When gaseous Fe(CO)4(PH3) (name: tetracarbonyl(phosphine)iron) is calculated with ωB97M-V//ωB97X-D3(BJ), the Fe 3d character of the excess-electron orbital in the fragmented anion is 50 %, the C 2p character of the excess-electron orbital in the fragmented anion is 25 %, the O 2p character of the excess-electron orbital in the fragmented anion is 16 % and the rms radius of the added electron's orbital after fragmentation of the anion is 1.7 Å.
When gaseous Fe(CO)4(SMe2) (name: tetracarbonyl(dimethyl sulfide)iron) is calculated with ωB97M-V//ωB97X-D3(BJ), the Fe 3d character of the excess-electron orbital in the fragmented anion is 51 %, the C 2p character of the excess-electron orbital in the fragmented anion is 26 %, the O 2p character of the excess-electron orbital in the fragmented anion is 16 % and the rms radius of the added electron's orbital after fragmentation of the anion is 1.6 Å.